zinc-blende Si0.5Ge0.5 in F-43m, #216, point defect H_i^{0}, supercell size: 54 atoms, chemical potential limit: Ge-rich by PW91 (remark: doubtful: it includes the strain energy of another functional's geometry) → defect formation energy 1.49 eV
Na2CdPb in F-43m, #216 by DFT (r2SCAN) → density of states within about 0.2 eV of the Fermi level 0.141 states/eV per atom
CsCl-type CsBr in Pm-3m by HSE06@PBE → calculated band gap 5.74 eV [expt.: band gap 7.3 eV (CsCl type, mostly low-temperature values)]
cubic niobium(IV) carbide, (001) face, film thickness 17.7 Å by DFT-PBE → density of states within about 0.2 eV of the Fermi level 0.374 states/eV per atom
ordered AgCuZn0.5Cd0.5 in Imm2, #44 by DFT-PBEsol → density of states within about 0.4 eV of the Fermi level 0.343 states/eV per atom, energy of mixing from AgCuCd and AgCuZn in the Imma structure 0.977 meV/atom
TiVSi2 in Pmmm, #47 by DFT-PBE → density of states within about 0.4 eV of the Fermi level 0.704 states/eV per atom
zinc-blende gallium antimonide in F-43m, #216, (110) face, film thickness 4.4 Å by DFT (LDA) → electron affinity 3.98 eV [expt.: electron affinity 4.06 eV (single crystal, (110) face, photoelectric threshold minus gap)]
AgP2BiS6, point defect Pb_P (site 1 of 2) in a sheet, 1-in-6 replacement by DFT-PBE → lattice constant a 6.571 Å, height between the outermost atoms 3.849 Å, mean distance from the doped site to its 4 nearest neighbours 2.565 Å, change in area per atom 3.410 %
MgCdZn2O4 in Amm2, Fe substituting for Zn, 25% Fe by PBE+U → net spin moment of the cell 4.068 μB, largest spin moment on one atom 3.614 μB
Cd2Hg2SeTe3 in R3m, (11-20) surface, 6.9 Å film by DFT-PBE → electron affinity 4.26 eV
ordered Mg2Si0.25Ge0.75 in Pm-3m, #221 by PBE+D3 (remark: doubtful: it includes the strain energy of another functional's geometry) → energy of formation -0.27 eV per atom
ordered Hf0.5Ti0.5O2 in P21, #4, point defect V_Hf^{0}, supercell of 24 atoms by DFT-PBEsol (remark: doubtful: the run may have ended in a false, metastable or unconverged electronic or spin state) → calculated widest gap near the Fermi level 2.547 eV, calculated gap between filled and empty levels 0.000 eV [expt.: Hf0.5Ti0.5O2 (orthorhombic, Pbcn): optical gap 3.42 eV (film, annealed, indirect allowed transition, XPS Hf:Ti 0.38:0.62, optical absorption)]